DFT results

band alignment in G0W0 (on r2SCAN's bands) predicts that the (010) surface of BiGaO3 (Pcca) (remark: about 0.7 eV less on a face of like energy) has a limiting margin for splitting neutral water by G0W0 at the most stable face of 0.62 eV. band alignment in G0W0 (on r2SCAN's bands) predicts that the (001) surface of BaSm2S4 (Pnma) has a limiting margin for splitting neutral water by G0W0 at the most stable face of 0.25 eV. band alignment in G0W0 (on r2SCAN's bands) predicts that KGaTe2(110) surface (I-42d) has a limiting margin for splitting neutral water by G0W0 at the most stable face of 0.30 eV.